DFT results

Si2N2O in Cmc21, Mn on Si's site, charge +1, spin 1, about C1 symmetry, nucleus: N with 1 Mn at 1.76 Å and 2 Si at 1.76 Å, 1.76 Å from the atom with the most spin, the higher in isotropic coupling's size of 2 such by r2SCAN on HSE06 geometries (remark: the sign means little, as η is near 1) => quadrupole coupling eQVzz/h of ¹⁴N 1.50 MHz
gallium mononitride, calcium-for-gallium substitution complexed with a fluorine-for-nitrogen substitution, charge 0, spin 1/2, about C1 symmetry, nucleus: N with 4 Ga at 1.93 to 1.95 Å, 4.84 Å from the atom with the most spin by r2SCAN on HSE06 geometries (remark: this charge is never the stable one) => quadrupole coupling eQVzz/h of ¹⁴N -0.17 MHz, net spin on the atom (in its Voronoi cell) 0.012 electrons
h-boron nitride in P6₃/mmc, #194, carbon-for-boron substitution complexed with a magnesium-for-boron substitution, at the measured lattice, charge -1, spin 1/2, about C1 symmetry, nucleus: N with 1 C at 1.43 Å and 2 B at 1.44 to 1.51 Å, 1.43 Å from the atom with the most spin by r2SCAN on HSE06 geometries (remark: this charge is never the stable one) => quadrupole coupling eQVzz/h of ¹⁴N 2.37 MHz, net spin on the atom (in its Voronoi cell) 0.007 electrons
cubic yttrium sesquioxide in Ia3̄, #206, nitrogen-for-oxygen substitution complexed with interstitial hydrogen, charge -1, spin 1/2, about C1 symmetry, nucleus: N with 1 H at 1.03 Å and 4 Y at 2.32 to 2.43 Å, part of the defect, 2.43 Å from the atom with the most spin by r2SCAN on HSE06 geometries (remark: this charge is never the stable one) => quadrupole coupling eQVzz/h of ¹⁴N 2.76 MHz, net spin on the atom (in its Voronoi cell) 0.006 electrons
aluminium nitride, carbon-for-nitrogen substitution complexed with a carbon-for-nitrogen substitution, charge +3, spin 1/2, about Cs symmetry, nucleus: N with 5 Al at 1.87 to 2.19 Å, 4.34 Å from the atom with the most spin by r2SCAN on HSE06 geometries => quadrupole coupling eQVzz/h of ¹⁴N 1.13 MHz, net spin on the atom (in its Voronoi cell) 0.018 electrons
β-Si3N4 in P63/m, Hf on Si's site next to interstitial O, charge -1, spin 1/2, about C1 symmetry, nucleus: N with 2 Si at 1.68 to 1.69 Å and 1 Hf at 2.02 Å, 2.63 Å from the atom with the most spin by r2SCAN on HSE06 geometries (remark: this charge is never the stable one) => quadrupole coupling eQVzz/h of ¹⁴N 1.74 MHz, net spin on the atom (in its Voronoi cell) 0.009 electrons